Computed values

Formula & Symmetry & System & Method & Remark & QTAIM charge of the Ce atom with the defect in the +2 charge state [e] \\
\hline
monoclinic ScAl7N8 (scandium aluminum nitride) & Cm & Ce_{Al} defect, an ordered alloy, on the 2a site with 4 N neighbours at a mean 1.91 Å & r2SCAN & this charge state isn't settled & 2.04 \\